[PBE] HfZr2NbO8 (P-4m2), +0.75% biaxial strain in the (001) plane: ε_zz (z normal to the (001) plane) = -0.337 %
[PBE] ScInAl2N4 (I-4, No. 82), -1.2% uniaxial deformation along [001]: calculated lowest direct bandgap = 2.931 eV
[SevenNet-l3i5 (machine-learned potential)] YSc2GaN4 (I4/mmm): lowest zone-center optical phonon frequency (negative if imaginary) = -115.8 1/cm
[PET-OMat-S (machine-learned potential)] HfNbCr2Mo4 (P4/mmm, No. 123), -1% uniaxial deformation along [001]: atomic volume = 15.5 Å³/atom